DFT results

compound	symmetry	case	functional	calculated band gap [eV]
Cs2BiSbO4	P1	-	DFT-PBEsol	2.17
Ti7C3N4	I4mm	+3% biaxial strain in the (001) plane, other dimensions held	DFT-PBEsol	0.00